Simulation summary

Formula & System & Theory & Remark & Initial-state O 1s binding-energy shift (relative to its element's mean in the defect-free film) [eV] & Initial-state O 1s binding-energy shift (relative to the same atom without the defect) [eV] \\
\hline
amorphous InGaZnO4 of low density (5.53 g/cm³) & O atom (bonded to 1 In, 2 Ga and 1 Zn; 3.91 Å from the defect) at an O vacancy (charge 0; the missing O was bonded to 2 In and 1 Zn; nearest metals In at 1.6 Å, In at 1.9 Å, Zn at 3.4 Å, Zn at 3.4 Å and Zn at 3.5 Å) & DFT-r2SCAN & not checked against measurements; a learned potential made the glass; with the core hole its sign may differ & 0.15 & 0.21 \\